We ran r²SCAN+D3(BJ) on C5H9NO3S in P1 (P = 3 GPa) (remark: doubtful: two programs disagree under rVV10) and found that its shortest O–neighbor distance in the first coordination shell is 1.060 Å.

We ran DFT-r2SCAN on CdCuZn2O4 in P2/m and found that its shortest O–neighbor distance in the first coordination shell is 1.944 Å and its first-shell O bond distance (max.) is 2.384 Å.

We ran HSE06+D3 on C2H4O2SSe in Pc and found that its shortest O–neighbor distance in the first coordination shell is 1.432 Å and its first-shell O bond distance (max.) is 1.432 Å.

We ran DFT-r2SCAN on Ba2 Ir1 O6 in Fm-3m (+4.5% biaxial strain parallel to (110)) (remark: doubtful) and found that its shortest O–neighbor distance in the first coordination shell is 1.861 Å and its first-shell O bond distance (max.) is 1.882 Å.

When In1 O4 Ru1 in P21/c is calculated with DFT-r2SCAN, the shortest O–neighbor distance in the first coordination shell is 1.916 Å and the first-shell O bond distance (max.) is 2.138 Å.

When C4 Cl6 Ge2 O4 Ru1 in P21/c is calculated with HSE06+D3, the shortest O–neighbor distance in the first coordination shell is 1.132 Å and the first-shell O bond distance (max.) is 1.132 Å.

We ran HSE06+D3 on C1 Cu1 N1 O1 in P21/m and found that its shortest O–neighbor distance in the first coordination shell is 1.179 Å and its first-shell O bond distance (max.) is 1.179 Å.

We ran DFT-r2SCAN on M'-LuTaO4 in P2/c and found that its shortest O–neighbor distance in the first coordination shell is 1.874 Å and its first-shell O bond distance (max.) is 1.980 Å.